Formula, Space group, Method, Calculated bandgap [eV]
RuY2Si2, C2/m, HSE06, 0.00
TlTi5Se8, C2/m, HSE06, 0.51